Computed values

Compound & Space group & Method & Debye temperature (elastic) [K] \\
\hline
Ge3Si2C & P3m1 & HISS & 524.3 \\